DFT results

TiNbPd4 [No. 65] by PBEsol (remark: doubtful: the cell and its end members may not have kept one structure) => excess enthalpy over a mechanical mixture of I4/mmm NbPd2 and I4/mmm TiPd2 -13.42 meV per atom